DFT-PBEsol run on Nb3Au in Pm-3n, +0.75% uniaxial strain along [001] finished: density of states within about 0.2 eV of the Fermi level = 1.440 states/eV per atom, energy relative to the unstrained cell = 0.792 meV/atom, uniaxial stress, positive in tension = 2.285 GPa
PBEsol+U run on GdPt3Ge in P4mm, #99 finished: density of states within about 0.2 eV of the Fermi level = 0.416 states/eV per atom, spin polarisation near the Fermi level = 1.39 %, largest spin moment on one atom = 6.903 μB
DFT-PBEsol run on Ni2AuSn in P4/mmm, #123 finished: density of states within about 0.2 eV of the Fermi level = 0.589 states/eV per atom, mean Fermi velocity = 3.851 10⁵ m/s
r2SCAN+rVV10 run on ScIrCoSi in F-43m, #216 finished: density of states within about 0.2 eV of the Fermi level = 0.262 states/eV per atom, mean Fermi velocity = 5.307 10⁵ m/s, spin polarisation near the Fermi level = 94.79 %, largest spin moment on one atom = 1.245 μB
vdW-DF-cx run on NiSi in Pmmn, #59 finished: density of states within about 0.2 eV of the Fermi level = 0.276 states/eV per atom, mean Fermi velocity = 5.875 10⁵ m/s
DFT-PBEsol run on Li7Al in P-1, #2, lattice fixed to that of Ag7Al finished: density of states within about 0.2 eV of the Fermi level = 0.379 states/eV per atom
HSEsol run on Pt3PdCo4 in P4mm, #99, ferromagnetic configuration finished: density of states within about 0.2 eV of the Fermi level = 0.384 states/eV per atom, spin polarisation near the Fermi level = -42.24 %, largest spin moment on one atom = 2.360 μB
r2SCAN+D3(BJ)-ATM+SOC run on BaCa2Sn in Cmcm, #63 finished: density of states within about 0.2 eV of the Fermi level = 0.332 states/eV per atom
DFT-PBEsol run on YAu5Al2 in I4/mmm, #139, lattice fixed to that of YPd5Al2 finished: density of states within about 0.2 eV of the Fermi level = 0.395 states/eV per atom
DFT-HSE06 run on PbSnZn2Te4 in C2/m, #12 finished: density of states within about 0.2 eV of the Fermi level = 0.127 states/eV per atom
DFT-PBEsol run on NiPt3Te4 in Fmmm, #69 finished: density of states within about 0.2 eV of the Fermi level = 0.175 states/eV per atom
DFT-PBEsol run on V4Re in I4/m, #87 finished: density of states within about 0.2 eV of the Fermi level = 1.082 states/eV per atom
WC run on Np in P4/nmm, #129, biaxially strained by +1.2% in the (001) plane finished: density of states within about 0.2 eV of the Fermi level = 2.311 states/eV per atom, mean Fermi velocity = 1.979 10⁵ m/s
HISS run on PdCu2Sn4 in C2/m, #12 finished: density of states within about 0.2 eV of the Fermi level = 0.268 states/eV per atom
DFT (LDA) run on Ni3AuIn2 in P6/mmm, #191, biaxially strained by -2.4% in the (0001) plane finished: density of states within about 0.2 eV of the Fermi level = 0.756 states/eV per atom, energy relative to the unstrained cell = 18.80 meV/atom, mean in-plane stress, positive in tension = -8.337 GPa
r2SCAN+SOC run on Zr3Rh2Pt in P4/mmm, #123 (remark: doubtful) finished: density of states within about 0.2 eV of the Fermi level = 0.980 states/eV per atom
r2SCAN-L run on Hf5ZrC2P2 in Amm2, +3% biaxial strain in the (100) plane finished: density of states within about 0.2 eV of the Fermi level = 0.399 states/eV per atom
DFT-PBEsol run on Zr3Ti3Ga2 in P-6m2, #187, lattice fixed to that of Zr3Ti3Sn2 (remark: doubtful: the average over energy may be far from the value at the Fermi level itself, and can even change the other way) finished: density of states within about 0.2 eV of the Fermi level = 0.972 states/eV per atom
r2SCAN+rVV10 run on PdCuSb4 in P4/mmm, #123 finished: density of states within about 0.2 eV of the Fermi level = 0.417 states/eV per atom
rMS-RPBEl run on Ru2AgCu3 in Amm2, #38, under uniaxial strain of -1.5% in the [001] direction finished: density of states within about 0.2 eV of the Fermi level = 1.120 states/eV per atom
rSCAN run on CuAg in Pmma, #51 finished: density of states within about 0.2 eV of the Fermi level = 0.319 states/eV per atom
LAK run on TaPt6Sn in P4/mmm, #123, biaxially strained by -1.5% in the (001) plane finished: density of states within about 0.2 eV of the Fermi level = 0.482 states/eV per atom
DFT-r2SCAN run on MoS2 in P42/mnm, #136 finished: density of states within about 0.2 eV of the Fermi level = 0.603 states/eV per atom
mBEEF run on Ba2Rh2Zn in R-3m, #166, biaxially strained by +1.6% in the (10-10) plane finished: density of states within about 0.2 eV of the Fermi level = 0.626 states/eV per atom, energy relative to the unstrained cell = 1.984 meV/atom, mean in-plane stress, positive in tension = 0.736 GPa